## gaseous ZnPh, name: phenylzinc
binary-encounter-Bethe (BEB) theory on Hartree-Fock orbitals with an ωB97M-V threshold results
remark: not checked against measurements
total electron-impact ionization cross section at 50 eV: 14.9 Å²
total electron-impact ionization cross section at 70 eV: 15.6 Å²
total electron-impact ionization cross section at 100 eV: 15.2 Å²
total electron-impact ionization cross section at 200 eV: 12.2 Å²
total electron-impact ionization cross section at 500 eV: 7.44 Å²
total electron-impact ionization cross section at 1000 eV: 4.62 Å²